DFT results

TaAl2 (P4/mmm) by r2SCAN+SOC → average DOS within approximately ±0.4 eV of the Fermi level 0.572 states/eV per atom
PdAuCuIn (P-1) by GGA-PBEsol → average DOS within approximately ±0.4 eV of the Fermi level 0.340 states/eV per atom
ZrSi2Ge3 (P3m1) by GGA-PBEsol → average DOS within approximately ±0.4 eV of the Fermi level 0.460 states/eV per atom
Bi2Rh (C2/m) by GGA-PBEsol (remark: doubtful) → average DOS within approximately ±0.4 eV of the Fermi level 0.733 states/eV per atom
LaPbO (P4/nmm) by BEEF-vdW (remark: doubtful) → average DOS within approximately ±0.4 eV of the Fermi level 0.316 states/eV per atom
ScTi5Ru2Al4 (I4mm) by vdW-DF-cx → average DOS within approximately ±0.4 eV of the Fermi level 0.919 states/eV per atom
GeAs (I4mm) by LDA → average DOS within approximately ±0.4 eV of the Fermi level 0.269 states/eV per atom
MgMnSi (P4/nmm) by r2SCAN+rVV10 → average DOS within approximately ±0.4 eV of the Fermi level 0.491 states/eV per atom, DOS spin polarization near EF -21.56 %, largest local magnetic moment (spin contribution) 2.527 Bohr magnetons
BaMg2AuAg (Fmm2) by GGA-PBEsol → average DOS within approximately ±0.4 eV of the Fermi level 0.530 states/eV per atom
BaScP (P4/nmm) by r2SCAN+SOC → average DOS within approximately ±0.4 eV of the Fermi level 0.865 states/eV per atom
Sc5FeSe6 (P-31m) by r²SCAN (remark: not the ground state) → average DOS within approximately ±0.4 eV of the Fermi level 0.596 states/eV per atom, DOS spin polarization near EF -23.64 %, G_VRH 40.71 GPa, Young's modulus (Voigt–Reuss–Hill average) 102.6 GPa, elastic stiffness constant C11 105.8 GPa, elastic stiffness constant C12 24.27 GPa
BaMg2InGa (Fmm2) by GGA-PBEsol → average DOS within approximately ±0.4 eV of the Fermi level 0.557 states/eV per atom
LaLuNi6Cu4 (P6/mmm) by r²SCAN → average DOS within approximately ±0.4 eV of the Fermi level 0.740 states/eV per atom, ω_max(Γ) of the simulation cell 321.1 cm^-1, energy of mixing ΔE_mix (reference states: LaNi3Cu2 and LuNi3Cu2, both in space group P6/mmm) 5.857 meV/atom
Hf3Sc3Ru4Ga2 (I4/mmm) by OFR2 → average DOS within approximately ±0.4 eV of the Fermi level 0.306 states/eV per atom, energy of mixing ΔE_mix (reference states: Sc3Ru2Ga and Hf3Ru2Ga, both in space group P4/mmm) -57.87 meV/atom
HfMoGe (Pnma), under biaxial strain of +1% in the (010) plane by GGA-PBEsol → average DOS within approximately ±0.4 eV of the Fermi level 0.474 states/eV per atom, E(ε) − E(0) 2.764 meV/atom, average in-plane stress (tensile positive) 2.662 GPa
GaPV2O8 (C2/m) by PBEsol+SOC → average DOS within approximately ±0.4 eV of the Fermi level 0.398 states/eV per atom, largest local magnetic moment (spin contribution) 0.897 Bohr magnetons, largest single-atom μ_orb (magnitude) 0.018 Bohr magnetons
Zr8Fe3Ni (P422) by GGA-PBEsol → average DOS within approximately ±0.4 eV of the Fermi level 1.125 states/eV per atom, G_VRH 31.72 GPa, Young's modulus (Voigt–Reuss–Hill average) 87.88 GPa, ω_max(Γ) of the simulation cell 260.5 cm^-1, energy of mixing ΔE_mix (reference states: Zr2Ni and Zr2Fe, both in space group I4/mcm) 6.163 meV/atom, ν (Hill average) 0.385
TaIr3Al2 (P4/mmm) by AM05 → average DOS within approximately ±0.4 eV of the Fermi level 0.294 states/eV per atom
TiWCoCu (Pmmm) by r²SCAN → average DOS within approximately ±0.4 eV of the Fermi level 0.853 states/eV per atom, ω_max(Γ) of the simulation cell 334.8 cm^-1
Ba2CuO3 (Immm) by HSE → average DOS within approximately ±0.4 eV of the Fermi level 0.104 states/eV per atom, ω_max(Γ) of the simulation cell 463.9 cm^-1
MgCdSc8Zr2 (I4/mmm), +0.8% biaxial strain in the (110) plane by GGA-PBEsol → average DOS within approximately ±0.4 eV of the Fermi level 1.415 states/eV per atom, E(ε) − E(0) 1.266 meV/atom, average in-plane stress (tensile positive) 1.035 GPa
La4AsPBr4 (C2/m) by vdW-DF-cx → average DOS within approximately ±0.4 eV of the Fermi level 0.322 states/eV per atom, energy of mixing ΔE_mix (reference states: La2PBr2 and La2AsBr2, both in space group P-3m1) 0.757 meV/atom
Hf2SnBiSb2 (Cm) by r²SCAN → average DOS within approximately ±0.4 eV of the Fermi level 0.354 states/eV per atom, ω_max(Γ) of the simulation cell 199.6 cm^-1, energy of mixing ΔE_mix (reference states: Hf2SnSb3 and Hf2SnBi3, both in space group P-4m2) 14.90 meV/atom
Cd3HgTl4Cl4 (I-42m), +2.4% (001) biaxial strain, out-of-plane dimension fixed by r2SCAN+SOC (remark: doubtful) → average DOS within approximately ±0.4 eV of the Fermi level 0.093 states/eV per atom
Zr2TiRh9 (P-3m1) by r²SCAN → average DOS within approximately ±0.4 eV of the Fermi level 0.832 states/eV per atom
Ta3GaB3 (Imm2) by GGA-PBEsol → average DOS within approximately ±0.4 eV of the Fermi level 0.366 states/eV per atom, G_VRH 105.3 GPa, Young's modulus (Voigt–Reuss–Hill average) 266.9 GPa, ω_max(Γ) of the simulation cell 703.0 cm^-1, ν (Hill average) 0.268, longitudinal sound velocity vl (polycrystalline) 5.108 km/s
NiSi2 (Cmce) by GGA-PBEsol → average DOS within approximately ±0.4 eV of the Fermi level 0.308 states/eV per atom
Ni6Au3Zn2Cu (C2/m) by vdW-DF-cx → average DOS within approximately ±0.4 eV of the Fermi level 1.228 states/eV per atom, DOS spin polarization near EF -10.22 %, largest local magnetic moment (spin contribution) 0.123 Bohr magnetons
ZrTiNbGa (Cmm2) by HSE → average DOS within approximately ±0.4 eV of the Fermi level 0.843 states/eV per atom
TaNb3PN3 (Cm) by r²SCAN → average DOS within approximately ±0.4 eV of the Fermi level 0.110 states/eV per atom, ω_max(Γ) of the simulation cell 544.2 cm^-1, energy of mixing ΔE_mix (reference states: TaNb3P4 and TaNb3N4, both in space group Cm) 191.9 meV/atom
YLuZrP3 (Cmcm) by r2SCAN+SOC → average DOS within approximately ±0.4 eV of the Fermi level 0.258 states/eV per atom, energy of mixing ΔE_mix (reference states: Y2ZrP3 and Lu2ZrP3, both in space group I4/mmm) 4.538 meV/atom
HfVTa4Nb4 (P-1) by r²SCAN → average DOS within approximately ±0.4 eV of the Fermi level 1.347 states/eV per atom, G_VRH 46.44 GPa, Young's modulus (Voigt–Reuss–Hill average) 128.1 GPa, ω_max(Γ) of the simulation cell 191.9 cm^-1, energy of mixing ΔE_mix (reference states: VTa2Nb2 and HfTa2Nb2, both in space group C2/m) 2.212 meV/atom, ν (Hill average) 0.379